Simulation summary

formula & symmetry & system & functional & remark & result & experiment \\
\hline
chalcopyrite zinc germanium phosphide & - & -1.5% (110) biaxial strain & GAM & - & theoretical minimum vertical band gap 1.708 eV & unstrained ZnGeP2 (chalcopyrite, I-42d): smallest direct gap = 2.37 eV (300 K, A transition, pseudodirect material) \\
Hg$_2$ZnSb$_2$ & P3m1, No. 156 & +0.5% (0001) biaxial strain & r²SCAN & - & near-Fermi-level density of states (DOS, window half-width ≈ 0.2 eV) 0.393 states/eV per atom; E(ε) − E(0) 0.280 meV/atom; mean in-plane stress σ$_∥$ (positive = tensile) 0.405 GPa & - \\
SrRuTeO$_6$ & P312, No. 149 & -1.5% (0001) biaxial strain & MACE-MPA-0+D3(BJ) (machine-learned potential) & - & E(ε) − E(0) 4.592 meV/atom; mean in-plane stress σ$_∥$ (positive = tensile) -3.442 GPa & - \\
SrPb$_2$As$_2$ & P$\bar{3}$m1, No. 164 & lattice parameters set to SrCa$_2$As$_2$ values & LDA (VWN) & - & near-Fermi-level density of states (DOS, window half-width ≈ 0.2 eV) 0.344 states/eV per atom & - \\
Tl$_2$MgH$_4$ & I4/mmm, No. 139 & - & LDA & - & V/N 13.6 Å³/atom & - \\
CdBe3S3Se & Pmm2 & - & PBEsol & - & Debye temperature from elastic wave velocities 429.8 K & - \\
C$_2$HgN$_2$ & I$\bar{4}$2d, No. 122 & - & HSE06+D3 & - & average electron effective mass 1.34 m₀ & - \\
Mg$_8$TiSi$_3$O$_{16}$ & Pm, No. 6 & - & SOGGA & doubtful: it includes the strain energy of another functional's geometry & formation energy -2.85 eV/atom & - \\